First-principles data

formula, system, method, remark, activation enthalpy at 298 K relative to the separated reactants on the singlet surface [kJ mol⁻¹]
gas-phase reaction MoCp2 + SiH(OSiH3)3 → MoH(Si(OSiH3)3)Cp2, second reactant: a molecular model of a hydride; surface modeled: silica, ωB97M-V//ωB97X-D3(BJ), not checked against measurements; spin-contaminated, 16.4